Calculations on Hf3Pd2Al3 (P-62m) with PET-MAD-S 1.6 (machine-learned potential) (remark: without LO-TO splitting) yield a highest phonon wavenumber at q = 0 (without LO–TO splitting) of 307 cm⁻¹.